Calculations on Gd₂O₃ [R-3c] with GGA-PBEsol yield a largest spin moment on one atom of 6.778 μB.
With DFT-LDA, we obtain for a neutral carbon-site vacancy (V_C) in Si₂CGe [R3m] (28 atoms per supercell, pure elements as reference) (remark: doubtful: it includes the strain energy of another functional's geometry) a formation energy of -1.23 eV.
Calculations on neutral bromine on the iodine site (Br_I) in CaCsI₂Br [Pmmm] (30 atoms per supercell, pure elements as reference) with GGA-PBEsol yield a formation energy of -0.45 eV.
With GGA-PBEsol, we obtain for NbTi₂N₃ [I4/mmm] a formation energy of -1.71 eV/atom.
With optB88-vdW, we obtain for Zn5S4Se [R3m] a hole mass (harmonic mean over directions) of 0.394 m_e.
With DFT-LDA, we obtain for a two-dimensional crystal of r-BN (3L) (remark: doubtful) an electron affinity of 1.78 eV. Experimentally, BN (cubic, F-43m) has an electron affinity of -0.3 eV.
With rev-vdW-DF2, we obtain for a two-dimensional crystal of ordered SnS₀.₅Se₀.₅ [P2₁/m] (2L) a cleavage energy of 0.50 J/m2.
With GGA-PBEsol, we obtain for a (010)-oriented surface of beta-ZrSi (9.9 Å thick) a surface energy of 2.25 J/m2.
Calculations on Cu substituting for Ni (next to 4 Co, 4 Ni and 4 Pt) in Ni4Co3Pt [P4/mmm] (25% Cu) with GGA-PBE yield a density of states within about 0.4 eV of the Fermi level of 1.217 states/eV per atom, a spin polarisation near the Fermi level of -65.41 %, a net spin moment of the cell of 7.316 μB and a largest spin moment on one atom of 1.799 μB.
Calculations on a (100)-oriented surface of MgBaSi [P4/nmm] (9.2 Å thick) with rev-vdW-DF2 (remark: doubtful: it includes the strain energy of another functional's geometry) yield a surface energy of 0.87 J/m2.
Calculations on a (111)-oriented surface of delta-TiH₂ (5.1 Å thick) with GGA-PBE yield a distance between the film's outermost nuclei of 4.259 Å and a shortest distance between two atoms of 1.921 Å.
Calculations on IrPtSi2 [P21/m] with GGA-PBE (remark: doubtful: it includes the strain energy of another functional's geometry) yield a formation energy of -0.72 eV/atom.
Calculations on Ga substituting for Si (site 2 of 3) in wollastonite (CaSiO3) [P-1] (1 in 6) with GGA-PBEsol yield a theoretical widest gap near the Fermi level of 4.574 eV and a theoretical gap between filled and empty levels of 0.000 eV.
With r²SCAN+D3(BJ), we obtain for K3NaSe2O6 [P-3] an electron effective mass of 1.34 m_e.
Calculations on a neutral germanium-site vacancy (V_Ge) (site 2 of 3) in a sheet of GeP (cell size N_atoms = 36) with GGA-PBE (remark: doubtful: the moment doesn't fit the electron count, so bands are partly filled on this k-mesh) yield a theoretical widest gap near the Fermi level of 0.821 eV and a theoretical gap between filled and empty levels of 0.000 eV.
With GGA-PBE, we obtain for a (100)-oriented surface of WHfO₄ [P2₁] (9.9 Å thick) a surface energy of 1.06 J/m2.
With GGA-PBE, we obtain for Sr₂Pd₄As₂BiP [P4mm] a density of states within about 0.4 eV of the Fermi level of 0.477 states/eV per atom.
With GGA-PBEsol, we obtain for a two-dimensional crystal of MoTaTe₄ (remark: doubtful) a density of states within about 0.4 eV of the Fermi level of 0.600 states/eV per atom.
Calculations on neutral indium on the aluminum site (In_Al) in AlInMgO₄ [R3m] (28 atoms per supercell, pure elements as reference) with SevenNet-l3i5 (machine-learned potential) yield a formation energy of 4.18 eV.
With PBEsol+D3(BJ), we obtain for gallium substituting for magnesium (Ga_Mg) in HgCdMgTe₃ [P3m1] (sublattice concentration 1/4) (remark: doubtful: the moment doesn't fit the electron count, so bands are partly filled on this k-mesh) a net spin moment of the cell of 0.556 μB and a largest spin moment on one atom of 0.096 μB.
Calculations on the (100) surface of Ti2Mo2CN3 [Imm2] (7.2 Å film) with r²SCAN yield a work function of 3.67 eV.
With PET-OMAD-S (machine-learned potential), we obtain for a neutral Ga-on-As antisite in CuAu-I ordered InGaAs2 [P-4m2] (32-atom cell, from the pure elements) a formation energy of 1.66 eV.
With PBE+D3(BJ), we obtain for Nb₂SeS₃Br₄ [Cm] a formation energy of -0.99 eV/atom.
Calculations on nitrogen substituting for oxygen (N_O) (site 1 of 4) in TaScO₄ [Pc] (12.5% N doping) with WC yield a net spin moment of the cell of 1 μB and a largest spin moment on one atom of 0.607 μB.